Simulation summary

NbP(110) slab in I4_1md, slab thickness = 7.0 Å by DFT-LDA -> vacuum work function 4.22 eV